Simulation summary

HSEsol run on monoclinic NiP2 finished: calculated Eg^dir = 1.473 eV; vs experiment: band gap 0.5 eV (monoclinic, polycrystal, thermal gap, extrapolated to 0 K, resistivity versus temperature)
evGW0@r2SCAN run on Sc2InYN4 (P4mm) finished: calculated Eg^dir = 1.345 eV
HSE06 run on 2H-AlP, 3 GPa finished: calculated Eg^dir = 3.357 eV; vs experiment: AlP (F-43m) at ambient pressure: smallest direct gap 3.6 eV (298 K, at zone centre)
HSEsol run on PbNb2O6 (C2/m) finished: calculated Eg^dir = 4.012 eV, Voigt–Reuss–Hill shear modulus = 47.82 GPa, Hill-averaged Young's modulus = 124.3 GPa, Poisson's ratio from the Hill-averaged bulk and shear moduli = 0.299, longitudinal acoustic velocity (polycrystalline average) = 5.177 km/s, aggregate shear-wave velocity VS = 2.769 km/s; vs experiment: PbNb2O6 (phase not stated): Young's modulus 29 GPa (ceramic, poled); PbNb2O6 (Amm2): longitudinal speed of sound 2.7 km/s (piezoelectric transducer material, density 5.9 g/cm3)
evGW0@r2SCAN run on AgCdAsS4 (#82), at the lattice parameters of AgZnAsS4 finished: calculated Eg^dir = 2.910 eV
WC run on ordered Sc0.25Ga0.25Al0.5N (#25), (001) biaxial strain, ε = -1% finished: calculated Eg^dir = 2.562 eV
GW (G0W0 from HSE06) run on SnFCl (#129) finished: calculated Eg^dir = 4.751 eV
WC run on CaSnSe2 (#166), at the lattice parameters of SrSnSe2 finished: calculated Eg^dir = 0.890 eV